{"compound": "wurtzite GaN", "space_group": "P63mc", "system": "Fe on Ga's site next to P on N's site, charge -1, spin 2, about Cs symmetry, nucleus: Ga with 4 N at 1.90 to 1.96 Å, 3.27 Å from the atom with the most spin, mean of 2 alike", "method": "HSE", "remark": "the isotropic part lacks core polarization", "isotropic ⁶⁹Ga hyperfine coupling a [MHz]": 8.12, "axial ⁶⁹Ga hyperfine coupling b (A∥ = a + 2b) [MHz]": 0.66}
{"compound": "beta-gallium(III) oxide", "space_group": "#12", "system": "complex of titanium incorporated on the gallium sublattice and fluorine incorporated on the oxygen sublattice, charge +1, spin 1/2, on the O site with 3 Ga at a mean 1.91 Å and the Ga site with 6 O at a mean 2.00 Å, about C1 symmetry, nucleus: Ga with 5 O at 1.91 to 2.00 Å, 3.25 Å from the atom with the most spin", "method": "DD-PBE0 on HSE06 geometries", "remark": "the isotropic part lacks core polarization", "isotropic ⁶⁹Ga hyperfine coupling a [MHz]": 36.9, "axial ⁶⁹Ga hyperfine coupling b (A∥ = a + 2b) [MHz]": 0.91}
{"compound": "zinc-blende GaAs", "space_group": "F-43m", "system": "Si on Ga's site next to interstitial H, charge +1, spin 1/2, about C3v symmetry, nucleus: Ga with 4 As at 2.44 to 2.46 Å, 5.88 Å from the atom with the most spin, mean of 3 alike", "method": "PBEsol on HSE06 geometries", "remark": "this charge is never the stable one; the isotropic part lacks core polarization", "isotropic ⁶⁹Ga hyperfine coupling a [MHz]": 54.5, "axial ⁶⁹Ga hyperfine coupling b (A∥ = a + 2b) [MHz]": 3.56}
{"compound": "B1 magnesia", "system": "complex of hydrogen at an interstitial site and gallium incorporated on the magnesium sublattice, charge +1, spin 1/2, about C4v symmetry, nucleus: Ga with 1 H at 1.70 Å and 5 O at 1.85 to 2.12 Å, part of the defect, 1.7 Å from the atom with the most spin", "method": "HSE", "remark": "this charge is never the stable one; the isotropic part lacks core polarization", "isotropic ⁶⁹Ga hyperfine coupling a [MHz]": 4155, "axial ⁶⁹Ga hyperfine coupling b (A∥ = a + 2b) [MHz]": 68.6}
{"compound": "α-aluminum oxide", "space_group": "#167", "system": "complex of an oxygen interstitial and gallium incorporated on the aluminum sublattice, charge -1, spin 1/2, about C1 symmetry, nucleus: Ga with 6 O at 1.90 to 2.15 Å, part of the defect, 4.08 Å from the atom with the most spin", "method": "r²SCAN on HSE06 geometries", "remark": "this charge is never the stable one; the isotropic part lacks core polarization; in a test radical the isotropic part was over 25% off the all-electron value", "isotropic ⁶⁹Ga hyperfine coupling a [MHz]": -39.8, "axial ⁶⁹Ga hyperfine coupling b (A∥ = a + 2b) [MHz]": 3.23}
{"compound": "cubic gallium(III) phosphide", "system": "complex of the phosphorus vacancy and magnesium incorporated on the gallium sublattice, charge +1, spin 1/2, about C3v symmetry, nucleus: Ga with 4 P at 2.36 to 2.39 Å, 3.67 Å from the atom with the most spin, mean of 3 alike", "method": "HSE", "remark": "this charge is never the stable one; the isotropic part lacks core polarization", "isotropic ⁶⁹Ga hyperfine coupling a [MHz]": 13.0, "axial ⁶⁹Ga hyperfine coupling b (A∥ = a + 2b) [MHz]": 1.57}